orthorhombic AlAuHf [Amm2, orthorhombic]; r2SCAN+D3(BJ); volume 18 Å³/atom
tetragonal InAlAg4Sc6 [I4/mmm, tetragonal]; DFT (r2SCAN); volume 20 Å³/atom
tetragonal PdTi3 [I4/mmm, tetragonal]; TPSS; volume 16 Å³/atom
rhombohedral AlGa3As2Sb2 [R3m, rhombohedral], uniaxially strained by +2% along [1-100]; DFT (r2SCAN); volume 26 Å³/atom